amorphous indium gallium zinc oxide with an atomic ratio of In:Ga:Zn = 2:1:2, O atom (neighbours Ga at 1.97 Å (which has 5 O), Ga at 2.07 Å (4 O), Zn at 2.14 Å (4 O), In at 2.14 Å (4 O); 2.35 Å from the defect) with the most spin in its sphere at an O vacancy (charge +1; the missing O was bonded to 1 In, 1 Ga and 1 Zn; nearest metals Ga at 1.7 Å, Zn at 1.9 Å, In at 2.1 Å, Zn at 3.3 Å and In at 3.4 Å)
functional: DFT-r2SCAN
remark: not checked against measurements; a learned potential made the glass; this form is never the stable one in HSE06
one-third of the trace of the ¹⁷O hyperfine tensor: -101 MHz
¹⁷O HFC tensor principal value of least magnitude: -85.0 MHz
¹⁷O HFC tensor principal value of intermediate magnitude: -86.0 MHz
largest-magnitude principal value of the ¹⁷O hyperfine tensor: -132 MHz